Simulation summary

ωB97X-D3(BJ) run on transition state of the gas-phase protolysis CrO2Cl2 + CH3CH(CH3)OH → CrO2(CH3CH(CH3)O)Cl + HCl, S = 0 pathway finished: d(Cr–Cl) of the breaking bond = 2.78 Å, MBO(Cr–Cl) for the breaking bond = 0.44, d(H–O) of the breaking bond = 1.18 Å, MBO(H–O) for the breaking bond = 0.43, Cr-O distance (forming bond) = 1.87 Å, Mayer's bond order for the nascent chromium-oxygen bond = 0.66